Simulation summary

[r²SCAN ΔSCF on r²SCAN+rVV10 geometries] dried amorphous SiO2, with strained, exposed Si and 1.4 free OH per nm², C atom (bonded to 3 H and C; 3.6 Å above the adsorbate-free surface's top heavy atom) of intact adsorbed AlEt3, coverage 0.69 per nm² (remark: its lab check passed, but had no case like this; one small patch, and a learned potential made the glass; the surface is metastable, as it has a lower form; at best metastable, as a reacted form is lower): C 1s binding energy (referenced to the vacuum level of the adsorbate-free surface, calibrated to one measured line) = 289.53 eV
[r²SCAN ΔSCF on r²SCAN+rVV10 geometries] (0001) face of ruthenium with 25% of its hcp hollows filled by oxygen in a 2×2 superstructure, C atom (bonded to 2 H, N and C; C-N 1.47 Å, C-C 1.52 Å) of intact adsorbed Hf(NEtMe)4, areal coverage of 0.57 per square nanometer (remark: its lab check passed, but had no case like this): binding energy of the C 1s photoemission line (zero at the Fermi level, calibrated using one measured line) = 285.42 eV
[PBEsol ΔSCF on r²SCAN+rVV10 geometries] pristine rutile TiO2(110), C atom (in C2H3O2; bonded to 2 O and C) of reacted acetic acid (split into C2H3O2 (on Ti) and H (on O)), areal coverage of 0.87 per square nanometer (remark: other products may be lower; less sure, as electrons probably drifted into a level that the hole pulls down): C 1s binding energy (referenced to the vacuum level of the adsorbate-free surface, calibrated to one measured line) = 294.37 eV
[r²SCAN ΔSCF on r²SCAN+rVV10 geometries] pristine am-Al2O3 surface, C atom (in C2H3O2; bonded to 3 H and C) of reacted acetic acid (split into C2H3O2 (on Al) and H (on O)), areal coverage of 0.90 per square nanometer (remark: one small patch, and a learned potential made the glass; other products may be lower): C 1s binding energy (referenced to the vacuum level of the adsorbate-free surface, calibrated to one measured line) = 291.04 eV
[RPBE ΔSCF on r²SCAN+rVV10 geometries] bare (010) surface of NiSi (space group Pnma, b < a and b < c), C atom (bonded to H and 2 C, and to Si of the surface) of intact adsorbed RuCp2, areal coverage of 0.89 per square nanometer (remark: its lab check passed, but had no case like this; the thin slab distorts; the surface is metastable, as it has a lower form; partly dissociated, with a bond stretched by over 18%): binding energy of the C 1s photoemission line (zero at the Fermi level, calibrated using one measured line) = 284.33 eV
[r²SCAN ΔSCF on r²SCAN+rVV10 geometries] fluorinated monoclinic HfO2(001) surface with 7.6 bridging F atoms per nm², C atom (bonded to 3 H and C; C-C 1.53 Å) of intact adsorbed ZnEt2, areal coverage of 0.95 per square nanometer (remark: its lab check passed, but had no case like this; one of several forms of this termination; the surface is metastable, as it has a lower form): C 1s binding energy (referenced to the vacuum level of the adsorbate-free surface, calibrated to one measured line) = 290.09 eV
[PBEsol ΔSCF on r²SCAN+rVV10 geometries] adsorbate-free W(110), C atom (in C2H6In; bonded to 3 H and In; one of 2 alike) of the adsorbed product of the step InMe3 → InMe2* + Me*, areal coverage of 0.88 per square nanometer (remark: its lab check passed, but had no case like this; the product may have lower forms): binding energy of the C 1s photoemission line (zero at the Fermi level, calibrated using one measured line) = 283.08 eV
[HSE06 ΔSCF on r²SCAN+rVV10 geometries] β-Si3N4(0001) with 6.0 NH2 and 6.0 NH per nm², C atom (in a molecule with no bond to the surface; bonded to 3 H and C) of intact adsorbed EtCOOH, coverage 0.67 per nm² (remark: its lab check passed, but had no case like this): C 1s binding energy (referenced to the vacuum level of the adsorbate-free surface, calibrated to one measured line) = 289.25 eV
[HSE06 ΔSCF on r²SCAN+rVV10 geometries] GaN(0001) surface with 3/4 of the topmost Ga atoms terminated by OH and the remaining 1/4 by H2O, C atom (in C5HF6O2, which has no bond to the surface; bonded to O and 2 C; one of 2 alike) of reacted hexafluoroacetylacetone (enol) (split into C5HF6O2 (with no bond to the surface) and H (on O)), areal coverage of 0.95 per square nanometer (remark: its lab check passed, but had no case like this; the slab has an unscreened polarization field; the surface is metastable, as it has a lower form; the slab's own field lowers the top's lines by roughly 0.2 eV against the substrate's; other products may be lower; less sure, as electrons probably drifted into a level that the hole pulls down): C 1s binding energy (referenced to the vacuum level of the adsorbate-free surface, calibrated to one measured line) = 292.44 eV
[PBEsol ΔSCF on r²SCAN+rVV10 geometries] amorphous Ta2O5 with 4.7 OH groups/nm², C atom (bonded to 3 H and C) of intact adsorbed EtSH, areal coverage of 0.79 per square nanometer (remark: its lab check passed, but had no case like this; one small patch, and a learned potential made the glass; the surface is metastable, as it has a lower form): C 1s binding energy (referenced to the vacuum level of the adsorbate-free surface, calibrated to one measured line) = 289.57 eV
[HSE06 ΔSCF on r²SCAN+rVV10 geometries] hydroxylated (-111) surface of monoclinic ZrO2 with 4.5 bridging OH groups per nm², C atom (bonded to 2 H, C and I) of intact adsorbed EtI, areal coverage of 0.75 per square nanometer (remark: its lab check passed, but had no case like this): C 1s binding energy (referenced to the vacuum level of the adsorbate-free surface, calibrated to one measured line) = 290.76 eV
[r²SCAN ΔSCF on r²SCAN+rVV10 geometries] AlN(10-10), with one OH on each top Al and one H on each top N, C atom (bonded to 3 H and N; one of 8 alike) of intact adsorbed Hf(NMe2)4, coverage 1.08 per nm² (remark: its lab check passed, but had no case like this; the surface is metastable, as it has a lower form; at best metastable, as a reacted form is lower): C 1s binding energy (referenced to the vacuum level of the adsorbate-free surface, calibrated to one measured line) = 289.96 eV